First-principles data

We ran transition-state theory on rev-vdW-DF2//r2SCAN+rVV10 on the reaction HfCp(NMe2)3 → C11H22HfN3* + H* (by C-H scission; HfCp(NMe2)3 = (cyclopentadienyl)tris(dimethylamido)hafnium) at a full inhibitor layer of aniline (bound by aniline → C6H6N* + ½ H2; 2.0 per nm²) on clean W(110) (1.48 nm² cell, gas at 10 Pa) (remark: not checked against measurements; assumes that the H is carried off; its electronic state is in doubt; with estimated vibrations) and found that its log10(net TOF / s⁻¹) at 150 °C, without competing reactions is -2.5, its log10(net TOF / s⁻¹) at 250 °C, without competing reactions is -3.4 and its log10(net TOF / s⁻¹) at 350 °C, without competing reactions is -4.0.